## hydroxylated α-cristobalite SiO2(101) (single silanols, 4.9 OH/nm²), N atom (in C6H18MoN3; bonded to 2 C and Mo; accepting an H bond from O; one of 3 alike) of the adsorbed product of the step O-H* + Mo(NMe2)4 → O-Mo(NMe2)3* + HNMe2, adsorbed at a surface density of 0.61 × 10¹⁴ per cm²
r2SCAN ΔSCF on r2SCAN+rVV10 geometries results
remark: not checked against measurements; the product may have lower forms
core-level N 1s binding-energy shift (relative to N bonded to 2 C and Mo in gaseous Mo(NMe2)4): 0.74 eV
initial-state part of the N 1s shift (relative to N bonded to 2 C and Mo in gaseous Mo(NMe2)4): 1.23 eV
final-state (screening) part of the N 1s shift (relative to N bonded to 2 C and Mo in gaseous Mo(NMe2)4): -0.49 eV

## bare GaAs(110), N atom (bonded to 2 C and Zr; one of 2 alike) of intact adsorbed ZrCp(NMe2)3, coverage 0.74 per nm²
HSE06 ΔSCF on r2SCAN+rVV10 geometries results
remark: not checked against measurements
core-level N 1s binding-energy shift (relative to N bonded to 2 C and Zr in gaseous ZrCp(NMe2)3, a mean over 3 such atoms): 0.00 eV